dissociation of adsorbed CH<sub>3</sub>CH<sub>2</sub>OH to adsorbed CH<sub>3</sub>CH<sub>2</sub>O and H on Ru(0001) with 2.5 preadsorbed acetylacetonate ligands per nm², 1.59 nm² cell, acac: acetylacetonate by optB88-vdW//rev-vdW-DF2 (remark: the same calculation in rev-vdW-DF2 missed its lab check on clean surfaces' barriers; an adsorbed state may be short-lived; the barrier may be too high, as the path starts above the reactants' lowest state) => reverse reaction barrier with respect to separately adsorbed products 1.36 eV